DFT results

- single Rh-for-Ru substitution in the uppermost atomic plane of Ru(0001): rev-vdW-DF2 height of Rh above the clean surface's top atoms 0.05 Å, displacement of Rh from the lattice site 0.05 Å, distance from Rh to the nearest Ru 2.63 Å, Bader charge of Rh -0.24 e, largest displacement of a host atom 0.02 Å